DFT results

Ba2 Cu1 Ga1 (R3m), (0001) face by r²SCAN+rVV10 -> surface energy γ 0.2 J m-2
ScRh16Pt7 (Cm), (010) surface by r²SCAN -> surface energy γ 2.4 J m-2
cubic antiperovskite Ca3SbN, (100) face by r²SCAN (remark: may be polar) -> surface energy γ 1.0 J m-2
Al2 Be1 Ge1 N4 (I-42m), (102) face by r²SCAN -> surface energy γ 2.4 J m-2